DFT results

When an isolated slab with 6 metal-atom layers built from bulk P42/nmc Hf₀.₅Zr₀.₅O₂ in the (001) orientation (indexed on a 3.6 × 3.6 × 5.2 Å cell, Hf and Zr in alternate planes, with 1 × (O replaced by NH) on each face per 26 Å² cell) is calculated with r2SCAN+rVV10 (remark: not checked against measurements), the surface stress σ_s parallel to the 5.06 Å side of the cell (+ tensile, − compressive) is 1.29 N/m, the surface stress component perpendicular to the 5.06 Å axis (positive in tension) is 1.36 N/m and the shear surface stress abs(f_12) (axis 1 along the 5.06 Å lattice vector) is 5.31 N/m.
We ran r²SCAN on a Zn atom (bonded to 5 O; to 4 O without the defect; 2.45 Å from the defect) at interstitial H (charge +1; as a hydroxyl; nearest metals Zn at 2.5 Å, Ga at 2.5 Å, In at 2.6 Å, Ga at 2.7 Å and In at 2.8 Å) in amorphous In-Ga-Zn oxide (In:Ga:Zn = 2:1:1) (remark: not checked against measurements; a learned potential made the glass; without the cell's charged background, about 0.2 eV higher per unit of positive charge; with the core hole its sign may differ) and found that its Zn 1s binding energy shift in the initial-state approximation, relative to the Zn mean in the pristine film is 0.18 eV and its change in the atom's initial-state Zn 1s binding energy on introducing the defect is 0.34 eV.
We ran rev-vdW-DF2 on AlH(CH₃)₂F* + IrF₅* -> Ir(CH₃)F₅* + AlH(CH₃)F* on Al/Ir-terminated IrAl (110) (remark: this method puts whole depositions too far uphill; a bond is so stretched that an adsorbate may be little more than its pieces) and found that its reaction energy for separately adsorbed reactants and products is 0.94 eV.
We ran r2SCAN+rVV10 on the band of the rock of CH3 bonded to O (16 modes per cell) on α-cristobalite SiO₂(101) surface with 4.9 OCH₃/nm² (1.6 nm² cell) (remark: such values missed their lab check in r2SCAN+rVV10) and found that its lowest harmonic frequency in the band is 1175 cm⁻¹ and its harmonic vibrational frequency of the band's highest mode is 1216 cm⁻¹.
When gaseous ZnMe(NEt2) is calculated with PBE0-D3(BJ), the distance from the central Zn to the ligand C atom is 1.912 Å, the distance from the central Zn to the ligand N atom is 1.816 Å, the IAO charge on the central Zn is 1.25 e and the Bader charge of the central Zn atom is 0.92 e.
When the thermal Ir ALD process (precursor: 1-ethylcyclopentadienyl-1,3-cyclohexadieneiridium(I), reactant: O₃, substrate: Ir(111)) (doses: 10 Pa for 2 s then 100 Pa for 10 s, with 5 s purges, chd: 1,3-cyclohexadiene) is calculated with a mean-field microkinetic model on rev-vdW-DF2 (worse than guessing on published processes) (remark: this model missed its lab check; the model has no sink for the precursor's carbon, so any that stays limits growth; saturation is unsure, as dense layers rebuild the surface; self-limited growth), the net number of Ir atoms deposited per unit area per cycle at 300 °C is 1.3 atoms/nm².
We ran rev-vdW-DF2 on the reaction Ru(acac)2(CO)2* → Ru(acac)2(CO)* + CO* on Ru(0001) (acac: acetylacetonate) (remark: this method missed its lab check) and found that its activation barrier relative to the adsorbed reactant is 0.10 eV and its saddle-point energy with respect to the gaseous reactant is -2.78 eV.
We ran RPBE on r2SCAN+rVV10 geometries on a shorted capacitor of wurtzite Al0.67Sc0.33N (0001) between Ir(110) electrodes (8 cation planes thick, ordered alloy with zigzag chains of the rarer cation, fcc Ir strained to fit the film, abrupt single-domain model) (remark: the same calculation in HSE06 missed its lab check) and found that its n-type Schottky barrier with polarisation pointing away from the interface is 1.60 eV, its electron injection barrier at the electrode to which the polarization points is 1.00 eV, its p-type SBH (polarization away from the interface) is 1.20 eV and its Schottky barrier for holes Φ_Bp (P toward the contact) is 1.79 eV.
We ran r²SCAN on an O atom (bonded to 2 Al at 1.84 to 1.85 Å and 1 W at 2.17 Å; 3.1 Å from the defect's centre; 2.2 Å into the amorphous Al2O3 from the electrode's outer plane) at Al on W's site (in the electrode's outer plane) in a stack of W(110)/a-Al₂O₃/W(110) stack with 6.2 extra O atoms per nm² (remark: one small model of the interface; the stack has a lower, rebuilt form; includes a wider rearrangement of the stack) and found that its net atomic charge of O from Bader analysis of the ground state is -1.56 e and its number of electrons gained by the core-ionized atom in bands within ~1 eV of E_F is -0.01.
When an Al atom (bonded to 3 C, and to O of the surface) of intact adsorbed AlEt3 on a-Al₂O₃ (7.2 OH/nm²) (coverage 0.90 per nm²) is calculated with r2SCAN ΔSCF on r2SCAN+rVV10 geometries (remark: its lab check passed, but had no case like this; one small patch, and a learned potential made the glass; the surface is metastable, as it has a lower form), the ΔE_B(Al 2p3/2) relative to the substrate line is -2.33 eV, the initial-state component of the Al 2p3/2 binding energy shift with respect to the substrate line is -2.24 eV and the screening component of the substrate-referenced aluminum 2p3/2 binding-energy shift is -0.09 eV.
We ran LDA on Hf-substituted perovskite BaTiO₃ (7 Hf on Ti sites per 8 formula units) (one quasi-random cell, stress-free, space group P4/m, pseudocubic axes a ≤ b ≤ c) (remark: the same calculation in PBEsol on the r2SCAN+rVV10 structure missed its lab check; its symmetry isn't settled) and found that its ion-clamped dielectric constant in the a direction is 4.93, its ε_∞ along b is 4.93 and its high-frequency dielectric constant along c is 4.95.
When a two-atom system of uncharged Ca and Mo in free space (lowest electronic state found, head-on collision, by centre-of-mass energy) is calculated with scalar-relativistic Hartree-Fock (remark: not checked against measurements), the r_min(E = 1000 eV) is 0.572 Å and the r_min(E = 3000 eV) is 0.3911 Å.
When [Co(C₁₀H₁₂N₂O₈)(H₂O)]2- in aqueous media (capped trigonal prismatic, quartet, ligand bound by 2 amine N and 4 carboxyl O; ligand, in any protonation state: ethylenediaminetetraacetate) is calculated with B3LYP-D4/C-PCM with 12 explicit outer waters, the d_av(Co–O_carboxyl) is 2.208 Å, the average Co–N(amine) bond length is 2.290 Å, the mean Co–O(H2O) bond length is 2.213 Å, the number of H-bonds donated by the solute to the outer waters is 2 and the number of H-bonds accepted from outer-shell waters is 12.
When the gas-phase dissociative ionization e⁻ + SiF(NMe2)2 → Si(NMe2)2 + F⁺ + 2 e⁻ is calculated with r2SCAN-D4//ωB97X-D3(BJ) (remark: not checked against measurements), the minimum energy thermochemically required for the reaction at 0 K is 22.41 eV.
We ran PW6B95-D3(BJ)//ωB97X-D3(BJ) on the reaction Ir(acac) + HI → IrH(acac)I in the gas phase (acac: acetylacetonate) (remark: the same calculation in ωB97M-V missed its lab check on transition metals' reaction enthalpies) and found that its Δ_rH(298 K) is -278.1 kJ/mol.
When the ligand-exchange reaction SiH₃N(CH₃)₂(g) + Al(C₂H₅)₃(g) → SiH₂(CH₂CH₃)(N(CH₃)₂)(g) + AlH(C₂H₅)₂(g) is calculated with PBE0-D3(BJ)//ωB97X-D3(BJ) (remark: not checked against measurements), the Δ_rH(298 K) is -11.0 kJ/mol.
We ran r2SCAN+rVV10 on a free-standing slab model of the (101) surface of polar orthorhombic Pmn2_1 HfO₂ containing 8 cation layers (indexed on a 3.4 × 5.1 × 3.8 Å cell, bare, faces named by its polarization as cut) (remark: not checked against measurements; the film left that phase as it relaxed, and what it became depends on the search) and found that its average bond length d_avg in cation layer 1 counted from the face on the positive side of the polarization is 2.033 Å, its average bond length d_avg in cation layer 2 counted from the face on the positive side of the polarization is 2.088 Å, its average bond length d_avg in cation layer 3 counted from the face on the positive side of the polarization is 2.118 Å, its average bond length d_avg in cation layer 4 counted from the face on the positive side of the polarization is 2.122 Å, its average bond length d_avg in cation layer 5 counted from the face on the positive side of the polarization is 2.129 Å and its average bond length d_avg in cation layer 6 counted from the face on the positive side of the polarization is 2.129 Å.
When an iron-for-aluminum substitution (Fe_Al) in monoclinic ordered In₀.₁₂₅Al₀.₈₇₅N (Cm) (an ordered alloy, on the 2a site with 4 N neighbours at a mean 1.91 Å) is calculated with r2SCAN with HSE06 band edges (remark: less sure for a partly filled d or f shell; a charge may not be stable; the host's gap may be too narrow; this method missed its lab check), the ε(2+/+) − E_v is 0.10 eV and the E_c − ε(2+/+) is 4.43 eV.
When a silicon-for-selenium substitution (Si_Se) in 2H-tungsten(IV) selenide is calculated with r2SCAN+rVV10 with HSE06 band edges, the ε(0/-) − E_v is 0.54 eV and the E_c − ε(0/-) is 0.97 eV.
We ran r2SCAN+rVV10 on cubic zinc-blende AlN with 8.33% of the cations substituted by Ca and 8.33% by Ti (stress-free, one quasi-random Al40Ca4Ti4N48 cell) and found that its mean Bader charge on Al atoms is 2.49 e, its mean Bader charge on Ti atoms is 2.02 e, its mean Bader charge on Ca atoms is 1.42 e and its mean Bader charge on N atoms is -2.36 e.
We ran harmonic transition-state theory on RPBE//rev-vdW-DF2 on the reaction Al(Me-amd)(CH3)2* → Al(CH3)2* + Me-amd* on Al-terminated RuAl(100) (Me-amd: N,N'-dimethylacetamidinate) and found that its log10 k_fwd (s⁻¹) at 200 °C is 10.0, its log10 k_fwd (s⁻¹) at 300 °C is 10.9, its log10 k_fwd (s⁻¹) at 400 °C is 11.5, its log10 of the reverse reaction rate per site in s⁻¹ at unit coverages and 300 °C is 4.7 and its log10 of the reaction probability per incident gas molecule at 300 °C is -12.5.
When the reaction MoCp2H2 → MoH2(C5H5)* + C5H5* (MoCp2H2 = bis(cyclopentadienyl)dihydridomolybdenum) at a full inhibitor layer of acetylacetone (enol) (bound by Hacac → C5H7O2* + ½ H2; 3.4 per nm²), less one molecule per cell, on clean (100) surface of TiN (1.78 nm² cell, gas at 10 Pa) is calculated with transition-state theory on optB88-vdW//r2SCAN+rVV10 (remark: not checked against measurements; a structure isn't fully relaxed; from a constrained structure, not a true saddle; its electronic state is in doubt; with estimated vibrations), the Arrhenius activation energy of the reaction from the adsorbed state at 250 °C is 3.70 eV, the log k (base 10, k in s⁻¹) for the surface reaction from the adsorbed state at 250 °C is -23.3 and the log10 of the reactive sticking coefficient at 250 °C is -35.2.
When the gas-phase reaction BCl2I → BCl2 + I is calculated with a collision-limit estimate on CCSD(T)//PBE0-D3(BJ) (remark: not checked against measurements), the log10 of the upper limit to the high-pressure-limit rate constant (s⁻¹) at 200 °C is -19.8, the log10 of the upper limit to the high-pressure-limit rate constant (s⁻¹) at 300 °C is -13.5 and the log10 of the upper limit to the high-pressure-limit rate constant (s⁻¹) at 400 °C is -9.0.
We ran r2SCAN with semicore states on an In atom (bonded to 6 O at 2.14 to 2.28 Å) in amorphous In-Ga-Zn oxide (In:Ga:Zn = 4:2:3) (defect-free, quenched sample 2) (remark: such values missed their lab check, which had only other elements; a learned potential made the glass) and found that its ¹¹⁵In NQCC (C_Q) is 90 MHz.